At the r²SCAN+U ΔSCF, scaled to measurement level, strontium fluoroberyllate [P21/c, monoclinic] shows an estimated energy of Eu²⁺'s lowest 4f-5d absorption of 3.63 eV.
According to r²SCAN+U ΔSCF, scaled to measurement, strontium hydride bromide [P4/nmm, tetragonal] has an estimated energy of Eu²⁺'s lowest 4f-5d absorption of 2.93 eV.
At the r²SCAN+U ΔSCF, scaled to measurement level, K2SiF6 [R-3m] shows an estimated energy of Eu²⁺'s lowest 4f-5d absorption of 3.85 eV.
At the r²SCAN+U ΔSCF, scaled to measurement level, calcium silicon nitride [Pna21, orthorhombic] shows an estimated energy of Eu²⁺'s lowest 4f-5d absorption of 2.45 eV.